{"compound": "1T-SnSe2", "space_group": "P-3m1", "system": "-1% biaxial strain in the (0001) plane", "method": "PBE+D3(BJ)", "energy relative to the unstrained structure [meV/atom]": 1.849, "average of the two in-plane principal stresses (tension taken as positive) [GPa]": -1.170}
{"compound": "murashkoite (iron monophosphide)", "system": "+2% isotropic strain within the (001) plane", "method": "PET-OMat-S (machine-learned potential)", "remark": "not the ground state", "energy relative to the unstrained structure [meV/atom]": 10.49, "average of the two in-plane principal stresses (tension taken as positive) [GPa]": 7.096}
{"compound": "orthorhombic indium monosulfide", "system": "-2.25% equibiaxial strain in (001), other strain components zero", "method": "PBEsol", "energy relative to the unstrained structure [meV/atom]": 8.480, "average of the two in-plane principal stresses (tension taken as positive) [GPa]": -2.814}
{"compound": "Al2NP", "space_group": "P3m1", "system": "+1% biaxial strain in the (0001) plane, other dimensions held", "method": "LDA", "energy relative to the unstrained structure [meV/atom]": 2.376, "average of the two in-plane principal stresses (tension taken as positive) [GPa]": 2.585}
{"compound": "rhombohedral ordered Sn₀.₂₅Ge₀.₁₂₅Si₀.₆₂₅", "space_group": "R3m", "system": "-1% isotropic strain within the (100) plane", "method": "GFN1-xTB (tight binding)", "energy relative to the unstrained structure [meV/atom]": 1.994, "average of the two in-plane principal stresses (tension taken as positive) [GPa]": -1.291}
{"compound": "tetragonal Sn₄PbTe₅", "space_group": "I4/mmm", "system": "+3% isotropic strain within the (100) plane", "method": "LDA", "energy relative to the unstrained structure [meV/atom]": 16.43, "average of the two in-plane principal stresses (tension taken as positive) [GPa]": 2.666}
{"compound": "tetragonal Nb₂ScLaO₈", "space_group": "I4̄", "system": "under uniaxial strain of +3% in the [001] direction, other dimensions fixed", "method": "MACE-MPA-0 (machine-learned potential)", "energy relative to the unstrained structure [meV/atom]": 5.024, "stress along the uniaxial loading direction (positive for tension) [GPa]": 3.939}
{"compound": "tetragonal Cs₃BrI₂", "space_group": "P4/mmm", "system": "+0.5% isotropic strain within the (001) plane", "method": "MACE-MPA-0 (machine-learned potential)", "energy relative to the unstrained structure [meV/atom]": 0.176, "average of the two in-plane principal stresses (tension taken as positive) [GPa]": 0.117}
{"compound": "hexagonal Ga₃Pd₂La", "space_group": "P6/mmm", "system": "+2.4% isotropic strain within the (101̄0) plane", "method": "CHGNet 0.3.0 (machine-learned potential)", "energy relative to the unstrained structure [meV/atom]": 2.933, "average of the two in-plane principal stresses (tension taken as positive) [GPa]": 1.281}
{"compound": "monoclinic In₂Cu₂S₃Se", "space_group": "C2", "system": "-1.5% isotropic strain within the (001) plane", "method": "PBEsol", "energy relative to the unstrained structure [meV/atom]": 3.028, "average of the two in-plane principal stresses (tension taken as positive) [GPa]": -1.445}
{"compound": "wurtzite GaN", "space_group": "P63mc", "system": "+2.4% biaxial strain in the (11-20) plane, other dimensions held", "method": "PBE", "energy relative to the unstrained structure [meV/atom]": 16.39, "average of the two in-plane principal stresses (tension taken as positive) [GPa]": 9.009}
{"compound": "tetragonal PbYPS", "space_group": "P4/mmm", "system": "-3% isotropic strain within the (001) plane", "method": "MACE-MPA-0 (machine-learned potential)", "energy relative to the unstrained structure [meV/atom]": 27.17, "average of the two in-plane principal stresses (tension taken as positive) [GPa]": -6.308}
{"compound": "monoclinic LiTaO₃ (lithium tantalate)", "space_group": "C2/c", "system": "-3% isotropic strain within the (100) plane", "method": "MACE-MPA-0 (machine-learned potential)", "energy relative to the unstrained structure [meV/atom]": 9.371, "average of the two in-plane principal stresses (tension taken as positive) [GPa]": -4.196}
{"compound": "trigonal ordered AlAs₀.₅Sb₀.₅", "space_group": "P3m1", "system": "-2% isotropic strain within the (0001) plane", "method": "PET-OMAD-S (machine-learned potential)", "energy relative to the unstrained structure [meV/atom]": 8.085, "average of the two in-plane principal stresses (tension taken as positive) [GPa]": -2.639}
{"compound": "monoclinic ordered InP₀.₆As₀.₄", "space_group": "Cm", "system": "under uniaxial strain of -1.5% in the [001] direction, other dimensions fixed", "method": "GFN1-xTB (tight binding)", "energy relative to the unstrained structure [meV/atom]": 1.867, "stress along the uniaxial loading direction (positive for tension) [GPa]": -1.482}
{"compound": "kesterite CZTS", "system": "+2% isotropic strain within the (001) plane", "method": "CHGNet 0.3.0 (machine-learned potential)", "energy relative to the unstrained structure [meV/atom]": 2.137, "average of the two in-plane principal stresses (tension taken as positive) [GPa]": 0.741}